Computed values

compound; symmetry; functional; remark; formation energy from the elements [eV atom⁻¹]
FeReS4; P2/m; PET-OMat-S (machine-learned potential); -; -0.4
La3Ni5P; Imma; DFT-PBE; -; -0.5
trigonal Al1 Au1 Se2; #164; MACE-MPA-0 (machine-learned potential); -; -0.3
TeSiO4; Cmmm; SevenNet-0 (machine-learned potential); -; -1.5
TaNbN2; Imm2; MACE-MPA-0 (machine-learned potential); -; -1.0
trigonal H6 K1 Lu1 Zn1; #156; PBE+D4; doubtful: it includes the strain energy of another functional's geometry; -0.2
monoclinic Al1 Ga1 N5 Sc3; #8; PET-OMAD-S (machine-learned potential); -; -1.5
tetragonal Nb1 O6 Ru1 Sr2; #87; DFT-PBE; -; -2.5
orthorhombic F1 Na2 Pr1 Te2; #65; SevenNet-0 (machine-learned potential); -; -1.7
tetragonal Ge3 Sn1; #115; revPBE; -; 0.0
hexagonal Mo2 Re1 S8 Ti1; #187; rev-vdW-DF2; -; -0.9
orthorhombic Au2 Br3 I3 K2; #42; DFT-PBE; -; -0.8
trigonal Ge2 Sc2 Te5; #164; DFT (LDA); -; -0.7
monoclinic Al1 Ga1 La2 Se6; #12; MACE-MPA-0 (machine-learned potential); doubtful: it relaxed to a cell whose proportions differ from the given one's by over 8%; -1.2
trigonal Cd1 Mg3 Se6 Zn2; #156; MACE-MPA-0+D3(BJ) (machine-learned potential); -; -0.9
tetragonal Ni1 O4 Y2; #139; DFT (LDA); doubtful: it includes the strain energy of another functional's geometry; -3.2